Formula  Symmetry  Functional  Result
tetragonal BaFeBr4  I4122  r²SCAN+U+rVV10  hole mass (in the ab plane) 27 m_e; hole mass (along c) 6.3 m_e
triclinic Sr17Ta10S42  P1  r²SCAN+rVV10  hole mass (at 9° from [1−10]) 12 m_e; hole mass (at 23° from [11−1]) 29 m_e
orthorhombic LiNb3Cl8  Cmce  DFT-r2SCAN  hole mass (along a) 1.2 m_e; hole mass (along c) 1.9 m_e; hole mass (along b) 2.4 m_e
RhBr3  C2/m  r²SCAN+rVV10  hole mass (at 8° from a) 1.4 m_e; hole mass (along b) 1.9 m_e; hole mass (at 8° from the normal to the ab plane) 3.1 m_e
orthorhombic K2CrCl5·H2O  Pnma  r²SCAN+U  hole mass (along a) 4.5 m_e; hole mass (along c) 4.5 m_e; hole mass (along b) 42 m_e
triclinic Tl2PbFeBr6  P-1  r²SCAN+U+rVV10  hole mass (at 27° from the normal to the ac plane) 1.6 m_e; hole mass (at 6° from a) 3.0 m_e; hole mass (at 8° from the normal to the ab plane) 10 m_e
hexagonal BaNdZn3GaO7  P63mc  DFT-r2SCAN  hole mass (in the ab plane) 2.1 m_e
InRhTeO6  P-31c  DFT-r2SCAN  hole mass (in the ab plane) 4.6 m_e; hole mass (along c) 7.7 m_e
monoclinic LiVF4  P2/c  r²SCAN+U  hole mass (at 17° from c) 22 m_e
orthorhombic KPbCr2F9  Pnma  r²SCAN+U  hole mass (along b) 4.8 m_e; hole mass (along a) 40 m_e
triclinic CsPtHCl6  P1  r²SCAN+rVV10  hole mass (at 10° from [110]) 1.6 m_e; hole mass (at 12° from the normal to the ab plane) 3.7 m_e
monoclinic CaIrF5  C2/c  DFT-r2SCAN  hole mass (along c) 1.6 m_e; hole mass (normal to the bc plane) 27 m_e; hole mass (along b) 42 m_e
HgRhF6  R-3  DFT-r2SCAN  hole mass (in the ab plane) 10 m_e; hole mass (along c) 12 m_e
La(OH)S  P21/m  DFT-r2SCAN  hole mass (along a) 0.25 m_e; hole mass (along b) 2.5 m_e
tetragonal BiGaO2S  P4mm  DFT-r2SCAN  hole mass (in the ab plane) 0.69 m_e; hole mass (along c) 2.4 m_e
hexagonal KCdBO3  P63/mmc  DFT-r2SCAN  hole mass (in the ab plane) 1.2 m_e; hole mass (along c) 12 m_e
monoclinic ReH2Cl6  C2/c  r²SCAN+rVV10  hole mass (at 25° from [10−1]) 33 m_e
PdTeBrCl  P-1  r²SCAN+rVV10  hole mass (at 23° from [11−1]) 0.62 m_e; hole mass (at 9° from [1−10]) 3.2 m_e; hole mass (at 9° from [101]) 4.8 m_e
SrCrF5  C2/c  r²SCAN+U  hole mass (along a) 16 m_e; hole mass (along b) 25 m_e
monoclinic LiTbW2O8  P2/c  DFT-r2SCAN  hole mass (along b) 2.6 m_e; hole mass (at 12° from [10−1]) 3.0 m_e; hole mass (at 31° from [101]) 9.5 m_e
CaLaO2I  P21/m  r²SCAN+rVV10  hole mass (along b) 1.8 m_e; hole mass (at 4° from the normal to the ab plane) 2.9 m_e; hole mass (at 4° from a) 20 m_e
TbYSi2O7  C2  DFT-r2SCAN  hole mass (at 2° from [10−1]) 1.8 m_e; hole mass (along b) 4.9 m_e; hole mass (at 20° from [101]) 5.0 m_e
CsMoF4  P21/c  r²SCAN+U  hole mass (at 2° from the normal to the bc plane) 26 m_e
monoclinic C7H9NO  Pc  r²SCAN+rVV10  hole mass (at 13° from [101]) 6.9 m_e; hole mass (at 7° from [10−1]) 11 m_e; hole mass (along b) 30 m_e
monoclinic Rb3NaV2Cl9  C2/m  r²SCAN+U+rVV10  hole mass (at 17° from [101]) 4.1 m_e; hole mass (along b) 27 m_e
tetragonal Ga2Se2S  I41md  r²SCAN+rVV10  hole mass (in the ab plane) 0.45 m_e; hole mass (along c) 3.4 m_e
orthorhombic Y2WO6  P212121  DFT-r2SCAN  hole mass (along a) 10 m_e; hole mass (along c) 19 m_e; hole mass (along b) 19 m_e
monoclinic RhGeS3  C2/m  r²SCAN+rVV10  hole mass (along a) 0.20 m_e; hole mass (normal to the ab plane) 1.4 m_e; hole mass (along b) 1.6 m_e
tetragonal Tl2TeBr6  P4/mnc  r²SCAN+rVV10  hole mass (in the ab plane) 2.8 m_e; hole mass (along c) 5.1 m_e
orthorhombic Cs2KNaTe2  Ibam  r²SCAN+rVV10  hole mass (along c) 1.4 m_e; hole mass (along a) 3.3 m_e; hole mass (along b) 6.0 m_e
orthorhombic AgCu2F8  I222  DFT-r2SCAN  hole mass (along a) 7.2 m_e; hole mass (along c) 14 m_e; hole mass (along b) 28 m_e
triclinic C7H6Cl2N2S  P-1  r²SCAN+rVV10  hole mass (at 13° from [01−1]) 3.0 m_e; hole mass (at 15° from [111]) 5.6 m_e; hole mass (at 29° from [1−10]) 16 m_e